MnB4, (010) film, about 11 Å thick, with C for the outermost B; r²SCAN (remark: doubtful); work function: 5.61 eV
Ge3 Rh1 Sr1(100) slab in I4mm, 6.6 Å thick layer; r²SCAN+SOC; work function: 3.77 eV
Ca1 In2 Ir1(001) slab in Cmcm, 8.0 Å thick layer; vdW-DF-C09; work function: 3.66 eV
Pt3 Ru1(110) slab in P4/mmm, 5.8 Å thick layer; r²SCAN; work function: 5.50 eV
CoNi2Cu in P4/mmm, (110) surface, 3.5 Å film; HSE (remark: doubtful: the run may have ended in a false, metastable or unconverged electronic or spin state); work function: 4.32 eV
Mg8 Si1 Sn3, film, in (111) orientation,, ~12 Å thick, outermost Mg replaced by Hg; GGA-PBEsol; work function: 4.26 eV
C2 Hf1 Ta1(101) slab in P4/nmm, 9.0 Å thick layer; optB88-vdW; work function: 4.52 eV
BaSr2In3, (101) film, about 8 Å thick ({310} on the underlying cubic axes); HSE12s (remark: doubtful); work function: 2.93 eV